Simulation summary

Task: estimate the DFT (r2SCAN) result for substitutional selenium on the oxygen site in monoclinic ZrO2 (P2_1/c, monoclinic) (O site with Zr coordination number 4 and average bond distance 2.21 Å, supercell moment 0 μB for charge +6, 1 μB for charge +5, metastable atomic arrangement for charge +6) (remark: it has rearranged away from the named sites; one charge is never the lowest (negative U); an unsure charge correction; such energies were too low in their lab check).
Answer: vertical optical emission energy, conduction band to defect, charge +6 before capture 1.21 eV

Task: estimate the DD-r2SCAN result for the magnesium–silicon complex (Mg_Si–Si_C) in 4H-SiC (P6_3mc, hexagonal) (on the quasi-cubic site of C and the quasi-cubic site of Si, net spin 1 μB at charge -1 and 0 μB at charge -2) (remark: the pair isn't bound at some charges; such values missed their lab check).
Answer: vertical optical emission energy, conduction band to defect, charge -1 before capture 0.61 eV, vertical absorption energy for exciting an electron from the defect at charge -2 to the conduction band 1.29 eV, vertical optical emission energy, defect to valence band, charge -2 before capture 2.22 eV and vertical optical transition energy for hole ionization at q = -1 2.89 eV

Task: estimate the DFT (r2SCAN) result for the vacancy–hydrogen complex (V_Si–H_i) in quartz (SiO2) (P3_221, trigonal) (total magnetization 1 μB (charge 0) and 0 μB (charge -1), defect in a metastable atomic configuration at charges 0 and -1) (remark: such energies were too low in their lab check).
Answer: vertical optical emission energy, conduction band to defect, charge 0 before capture 3.11 eV, vertical absorption energy for exciting an electron from the defect at charge -1 to the conduction band 5.72 eV, vertical optical emission energy, defect to valence band, charge -1 before capture 0.88 eV and vertical optical transition energy for hole ionization at q = 0 3.49 eV

Q: What does DD-r2SCAN give for the aluminum–vacancy complex (Al_Ga–V_Ga) in wurtzite GaN (spin-polarized, total moment 2 μB at charge state -1 and 1 μB at charge state -2) (remark: such values missed their lab check)?
A: The vertical optical emission energy, conduction band to defect, charge -1 before capture is 0.95 eV, the vertical absorption energy for exciting an electron from the defect at charge -2 to the conduction band is 2.18 eV, the vertical optical emission energy, defect to valence band, charge -2 before capture is 1.51 eV and the vertical optical transition energy for hole ionization at q = -1 is 2.74 eV.

Task: estimate the DFT (r2SCAN) result for the arsenic–vacancy complex (As_Ga–V_Ga) in zinc-blende GaAs (spin-polarized, total moment 1 μB at charge state 0 and 0 μB at charge state -1) (remark: depends on the cell's size; such energies were too low in their lab check).
Answer: vertical optical emission energy, conduction band to defect, charge 0 before capture 0.67 eV, vertical absorption energy for exciting an electron from the defect at charge -1 to the conduction band 0.83 eV, vertical optical emission energy, defect to valence band, charge -1 before capture 0.12 eV and vertical optical transition energy for hole ionization at q = 0 0.29 eV

Q: What does DFT (r2SCAN) give for C on O's site next to interstitial H in HfZrO4 (Pc) (on the O site with 2 Hf + 1 Zr neighbours at a mean 2.11 Å, net spin 1 μB at charge +2 and 0 μB at charge +1, in a metastable form at charge +1) (remark: it has rearranged away from the named sites; one charge is never the lowest (negative U); such energies were too low in their lab check)?
A: The vertical optical emission energy, conduction band to defect, charge +2 before capture is 1.80 eV and the vertical absorption energy for exciting an electron from the defect at charge +1 to the conduction band is 3.86 eV.

Task: estimate the HISS result for substitutional sulfur on the oxygen site in β-Ga2O3 (C2/m, monoclinic) (O site with 3 Ga ligands, mean bond length 1.91 Å, net spin moment 1 μB when the charge is +3 and 0 μB when it is +2) (remark: one charge is never the lowest (negative U); such values missed their lab check).
Answer: vertical optical emission energy, conduction band to defect, charge +3 before capture 2.98 eV

Task: estimate the hybrid DFT (HSE06) result for substitutional iridium on the aluminum site in 2H-AlN (spin-polarized, total moment 2 μB at charge state 0 and 3 μB at charge state -1) (remark: such energies were too low in their lab check).
Answer: vertical optical emission energy, conduction band to defect, charge 0 before capture 1.37 eV, vertical absorption energy for exciting an electron from the defect at charge -1 to the conduction band 3.32 eV, vertical optical emission energy, defect to valence band, charge -1 before capture 2.27 eV and vertical optical transition energy for hole ionization at q = 0 4.23 eV